monoclinic ZrO$_{2}$, O$_{\mathrm{i}}$–H$_{\mathrm{i}}$ center, charge -1, atom: Zr with 8 O at 2.07 to 2.34 Å, 2.2 Å from the defect
functional: HSE06 ΔSCF on r2SCAN geometries
remark: such values missed their lab check, which had only other elements
binding-energy shift of the Zr 3d photoemission peak from its position in the defect-free material: -0.30 eV

ordered Hf$_{0.5}$Zr$_{0.5}$O$_{2}$ (Pc), V$_{\mathrm{O}}$–V$_{\mathrm{O}}$ center, polar orthorhombic phase, Hf and Zr in alternate (001) planes, charge +2, on the O site with 2 Hf at 2.04 to 2.13 Å and 1 Zr at 2.17 Å and the O site with 2 Hf at 2.12 to 2.24 Å and 2 Zr at 2.15 to 2.26 Å, atom: Zr with 6 O at 2.04 to 2.24 Å, 2.2 Å from the defect
functional: HSE06 ΔSCF on r2SCAN geometries
remark: such values missed their lab check, which had only other elements
binding-energy shift of the Zr 3d photoemission peak from its position in the defect-free material: -1.08 eV

a-Hf$_{0.5}$Zr$_{0.5}$O$_{2}$/a-SiO$_{2}$ stack, Zr atom (bonded to 6 O at 2.02 to 2.53 Å; 6.0 Å into the amorphous Hf0.5Zr0.5O2 from the interface) in a stack
functional: PBEsol ΔSCF on HSE06 geometries
remark: atoms' shifts narrowly missed their lab check; one small model of the interface
Zr 3d binding energy shift relative to the average inside the amorphous Hf$_{0.5}$Zr$_{0.5}$O$_{2}$: 0.23 eV
initial-state Zr 3d core-level shift with respect to the average line position inside the a-Hf$_{0.5}$Zr$_{0.5}$O$_{2}$: 0.27 eV
final-state term of ΔE$_{B}$(Zr 3d) relative to the mean line inside the a-Hf$_{0.5}$Zr$_{0.5}$O$_{2}$: -0.04 eV